First-principles data

At the PBEsol level, Ti5CrN6 (C2/m, no. 12) (remark: not the ground state) shows an E_f of -1.7 eV per atom.
According to PBEsol, a (110) slab of Fe5GaAl4 (P4/mmm, no. 123) (8.1 Å slab) has a surface energy γ of 2.1 J/m².
According to r²SCAN, a neutral Vac_Te center (next to 2 Mo and 1 W) in W2TiMoTe8 (Pmm2, no. 25) (24-site supercell, all Δμ = 0 relative to the elemental phases) (remark: doubtful: it includes the strain energy of another functional's geometry) has a defect formation enthalpy ΔHf of 3.0 eV.
At the r²SCAN level, a neutral Vac_Sc center (site 3 of 3) in Sc5Rh6Ga (Immm, no. 71) (24-atom simulation cell) shows a D(E) averaged from about 0.4 eV below to about 0.4 eV above EF of 0.328 states/eV per atom.
According to r²SCAN, a neutral H_i center in Pt5AlSn (P4/mmm, no. 123) (28-site supercell, all Δμ = 0 relative to the elemental phases) has a defect formation enthalpy ΔHf of 0.0 eV.
At the HSE06 level, a (010) slab of Cs2GeSeTe (P21/m, no. 11) (6.6 Å slab) shows an ionization potential (IP) of 4.0 eV.
According to PET-OMat-S (machine-learned potential), SnSi3Ge4C8 (Fmm2, no. 42) has a compression modulus of 171 GPa.
According to rMS-RPBEl, Ba4SnGeP4 (P21, no. 4) (remark: doubtful: it includes the strain energy of another functional's geometry) has an E_f of -0.9 eV per atom.
According to r²SCAN-L, Al2SiSe (I-42d, no. 122) has an E_f of -0.4 eV per atom.
At the PBEsol level, Ga2GeSe (I-42d, no. 122) shows a compression modulus of 59 GPa.
According to r²SCAN, a (010) slab of Sr5Si4 (C2/m, no. 12) (4.8 Å slab) has a surface energy γ of 0.7 J/m².
At the AM05 level, Pd2CoCuO4 (P2/m, no. 10) shows a D(E) averaged from about 0.4 eV below to about 0.4 eV above EF of 0.717 states/eV per atom.
At the HSEsol level, Bi3InS6 (P21/m) shows a computed E_gap of 1.3 eV.
At the AM05 level, a neutral Vac_Cr center (site 2 of 2) in Ba3Cr2S6 (R-3c, no. 167) (44-atom simulation cell) (remark: not the ground state) shows a cell spin magnetic moment of 18 Bohr magnetons and a largest atomic spin magnetic moment of 2.909 Bohr magnetons.
At the BEEF-vdW level, ZrTaMo2S8 (Pmm2, no. 25) shows a D(E) averaged from about 0.4 eV below to about 0.4 eV above EF of 0.527 states/eV per atom.
At the HSE06 level, a (100)-oriented film of ScZr2Co (thickness ≈ 9 Å, indices referred to the ordered cell, Ni substituted for the outermost Co) shows a computed E_gap of 0.0 eV.
According to r²SCAN, GaVO4 (Pnc2, no. 30) has a computed largest energy gap near the Fermi level of 2.312 eV and a computed E_LUMO − E_HOMO of 2.312 eV.
According to r²SCAN, a Br_P center in wurtzite GaP (substitution level 1/18) has a substitutional energy of 2.6 eV.
According to r²SCAN-L, La substituting for Sr in Sr2WAgO6 (C2/m) (1 in 6) (remark: doubtful: it includes the strain energy of another functional's geometry) has a substitutional energy of -2.8 eV.
According to PBEsol, a W_Ti center in ilmenite NiTiO3 (substitution level 1/8) (remark: not the ground state) has a substitutional energy of 3.2 eV.
According to HISS, a neutral Vac_N center (site 4 of 5) in In2Al3N5 (R3m, no. 160) (40-atom simulation cell) (remark: doubtful) has a computed largest energy gap near the Fermi level of 2.237 eV and a cell spin magnetic moment of 1 Bohr magnetons.
At the r²SCAN+rVV10 level, the (10-11) surface of Cr2InCl6 (P-31m) (12.7 Å film) shows an electron work function of 4.9 eV.
At the HSE06 level, CsLiZrF6 (P312, no. 149) shows a computed largest energy gap near the Fermi level of 9.091 eV and a computed E_LUMO − E_HOMO of 9.091 eV.
According to HSE06, SnGe3S2TeSe (Cm) (remark: doubtful: it includes the strain energy of another functional's geometry) has an E_mix (ref. SnGe3S2Se2 and SnGe3S2Te2, both R3m) of 2.563 meV/atom.
At the HSE06 level, a Sn_Al center in LaNiAl (P21/c, no. 14) (substitution level 1/8) (remark: doubtful: it includes the strain energy of another functional's geometry) shows a substitutional energy of -0.4 eV.
At the HISS level, a sheet of InGaSTe (R3m) (3 layers) (remark: doubtful) shows an ionization potential (IP) of 6.7 eV.
According to PBEsol, a (10-10) slab of AgAlO2 (P63/mmc, no. 194) (12.5 Å slab) has a surface energy γ of 1.0 J/m².
At the r²SCAN level, Sc3Hf (Pmmn, no. 59) shows an E_f of 0.0 eV per atom.
At the MACE-MPA-0 (machine-learned potential) level, a neutral Vac_Cu center (site 2 of 2) in Cu6Zn6In (C2/m, no. 12) (26-site supercell, all Δμ = 0 relative to the elemental phases) shows a defect formation enthalpy ΔHf of 0.8 eV.
According to r²SCAN-L, a neutral C_Si center (next to 3 C) in Si3C (P-3m1, no. 164) (supercell of 32 atoms, under silicon-rich conditions) has a defect formation enthalpy ΔHf of 3.4 eV.
According to LDA, an As_Se center (site 2 of 2) in InAlSe2 (Cc, no. 9) (substitution level 1/16) (remark: doubtful: it includes the strain energy of another functional's geometry) has a substitutional energy of 1.4 eV.
At the r²SCAN+rVV10 level, a neutral Al-on-Ag antisite in Ni3AgAl4 (P4/mmm) (32-atom cell) shows a D(E) averaged from about 0.4 eV below to about 0.4 eV above EF of 0.307 states/eV per atom.